DFT results

triclinic (PH4)(PI2Cl)I (space group P1)
functional: r²SCAN+D4
net spin moment: 0.0 Bohr magnetons per atom

rhombohedral Cs3Sn3SiCl13 (space group R3)
functional: HSEsol
net spin moment: 0.0 Bohr magnetons per atom

tetragonal ordered CuGa0.5Al0.5Te2 (space group I-42m)
functional: r²SCAN+rVV10
net spin moment: 0.0 Bohr magnetons per atom

ZrNiAl-type LaPdSn
functional: DFT (r2SCAN)
net spin moment: 0.0 Bohr magnetons per atom